Formula	Case	Method	Remark	Result
(001)-oriented polar orthorhombic Hf<sub>0.5</sub>Zr<sub>0.5</sub>O<sub>2</sub> (space group Pca2_1) between short-circuited (110)-oriented tungsten electrodes	8 cation planes thick, ordered alloy, bcc W strained to fit the film, abrupt single-domain model, polarization counted from cubic fluorite, with Sr in place of all the outermost cations and 1 O removed for each outermost cation at its top interface, at the bottom electrode	TASK on r²SCAN+rVV10 geometries	the same calculation in r2SCAN+rVV10 missed its lab check; includes any change in the interface's bonding	electron barrier with polarization pointing away from the electrode minus that with it pointing toward the electrode -0.19 eV
(001)-oriented ferroelectric PbZr<sub>0.5</sub>Ti<sub>0.5</sub>O<sub>3</sub> film (P4mm) sandwiched between short-circuited cobalt-terminated CoAl(001) electrodes	16 cation planes thick, ending in (Zr,Ti)O2 below and PbO above, ordered alloy, CsCl-type CoAl strained to fit the film, abrupt single-domain model, at the top electrode	LDA on r²SCAN+rVV10 geometries	the same calculation in r2SCAN+rVV10 missed its lab check; sensitive to spin; a band edge may be pinned at the Fermi level; a band edge is near the Fermi level in r2SCAN+rVV10, so carriers may spill into the film; includes any change in the interface's bonding	electron barrier with polarization pointing away from the electrode minus that with it pointing toward the electrode 0.99 eV
(111)-oriented polar orthorhombic HfO<sub>2</sub> (space group Pca2_1) between short-circuited (0001)-oriented ruthenium electrodes	6 cation planes thick, hcp Ru strained to fit the film, abrupt single-domain model, polarization counted from cubic fluorite, with 1/2 N added for each outermost cation at its top interface, at the top electrode	RPBE on r²SCAN+rVV10 geometries	the same calculation in r2SCAN+rVV10 missed its lab check; includes any change in the interface's bonding	electron barrier with polarization pointing away from the electrode minus that with it pointing toward the electrode -0.02 eV
shorted capacitor of polar (Pca21) Hf0.5Zr0.5O2 (001) on Ti-ended TiN(111) and under Ta-ended TaN(111)	8 cation planes thick, ordered alloy, rock-salt TiN and rock-salt TaN strained to fit the film, abrupt single-domain model, polarization counted from cubic fluorite, at the top electrode	PBEsol on r²SCAN+rVV10 geometries	the same calculation in r2SCAN+rVV10 missed its lab check; an electrode reconstructed; includes any change in the interface's bonding	electron barrier with polarization pointing away from the electrode minus that with it pointing toward the electrode -0.74 eV
a shorted capacitor of wurtzite Al0.67Sc0.33N (0001) on Mo(110) and under Ti-ended TiN(111)	8 cation planes thick, ordered alloy with zigzag chains of the rarer cation, bcc Mo and rock-salt TiN strained to fit the film, abrupt single-domain model, at the bottom electrode	PBEsol on r²SCAN+rVV10 geometries	the same calculation in r2SCAN+rVV10 missed its lab check; the top electrode is strained by up to 5.6%; includes any change in the interface's bonding	electron barrier with polarization pointing away from the electrode minus that with it pointing toward the electrode -0.31 eV
a shorted capacitor of wurtzite Al0.67Sc0.33N (0001) between Ti-ended TiN(111) electrodes	8 cation planes thick, ordered alloy with zigzag chains of the rarer cation, rock-salt TiN strained to fit the film, abrupt single-domain model, with W in place of the metal of the electrode's first plane at its top interface, at the bottom electrode	PBEsol with a finer k-mesh on r²SCAN+rVV10 geometries	the same calculation in r2SCAN+rVV10 missed its lab check; the electrode is strained by up to 5.6%; an electrode reconstructed; includes any change in the interface's bonding	electron barrier with polarization pointing away from the electrode minus that with it pointing toward the electrode -0.92 eV
a shorted capacitor of polar (Pca21) ZrO2 (001) between W(110) electrodes	8 cation planes thick, bcc W strained to fit the film, abrupt single-domain model, polarization counted from cubic fluorite, with 1/2 F added for each outermost cation at its top interface, at the bottom electrode	RPBE on r²SCAN+rVV10 geometries	the same calculation in r2SCAN+rVV10 missed its lab check; includes any change in the interface's bonding	electron barrier with polarization pointing away from the electrode minus that with it pointing toward the electrode -0.30 eV
(0001)-oriented wurtzite Al<sub>0.67</sub>Sc<sub>0.33</sub>N between shorted (110)-oriented molybdenum electrodes	8 cation planes thick, ordered alloy with zigzag chains of the rarer cation, bcc Mo strained to fit the film, single domain, with Ti in place of the metal of the electrode's first plane at its top interface, at the bottom electrode	PBEsol on r²SCAN+rVV10 geometries	the same calculation in r2SCAN+rVV10 missed its lab check; an interface reacted; includes any change in the interface's bonding	electron barrier with polarization pointing away from the electrode minus that with it pointing toward the electrode -0.39 eV
(001)-oriented polar orthorhombic Hf<sub>0.5</sub>Zr<sub>0.5</sub>O<sub>2</sub> (space group Pca2_1) between short-circuited (110)-oriented molybdenum electrodes	8 cation planes thick, ordered alloy, bcc Mo strained to fit the film, abrupt single-domain model, polarization counted from cubic fluorite, with 1/2 O added and 1/2 H added for each outermost cation at its top interface, at the bottom electrode	RPBE on r²SCAN+rVV10 geometries	the same calculation in r2SCAN+rVV10 missed its lab check; includes any change in the interface's bonding	electron barrier with polarization pointing away from the electrode minus that with it pointing toward the electrode 0.06 eV
(001)-oriented polar orthorhombic ZrO<sub>2</sub> (space group Pca2_1) between short-circuited (110)-oriented molybdenum electrodes	8 cation planes thick, bcc Mo strained to fit the film, abrupt single-domain model, polarization counted from cubic fluorite, with 1/2 O removed and 1/2 N added for each outermost cation at its top interface, at the top electrode	PBEsol on r²SCAN+rVV10 geometries	the same calculation in r2SCAN+rVV10 missed its lab check; includes any change in the interface's bonding	electron barrier with polarization pointing away from the electrode minus that with it pointing toward the electrode 0.55 eV
short-circuited RuAl(110)/Hf<sub>0.5</sub>Zr<sub>0.5</sub>O<sub>2</sub>(001)/RuAl(110) capacitor with a ferroelectric Pca2_1 film	8 cation planes thick, ordered alloy, CsCl-type RuAl strained to fit the film, abrupt single-domain model, polarization counted from cubic fluorite, with 1/2 F added for each outermost cation at its top interface, at the top electrode	TASK on r²SCAN+rVV10 geometries	the same calculation in r2SCAN+rVV10 missed its lab check; includes any change in the interface's bonding	electron barrier with polarization pointing away from the electrode minus that with it pointing toward the electrode -0.76 eV
orthorhombic (Pca2_1) Hf<sub>0.5</sub>Zr<sub>0.5</sub>O<sub>2</sub>(001) ferroelectric capacitor with Ta-terminated TaN(111) electrodes at zero bias	8 cation planes thick, ordered alloy, rock-salt TaN strained to fit the film, abrupt single-domain model, polarization counted from cubic fluorite, with 1 O removed for each outermost cation at its top interface, at the top electrode	r²SCAN+rVV10	this method missed its lab check; an electrode reconstructed; includes any change in the interface's bonding	electron barrier with polarization pointing away from the electrode minus that with it pointing toward the electrode 1.03 eV; effective screening length λ<sub>eff</sub> 0.086 Å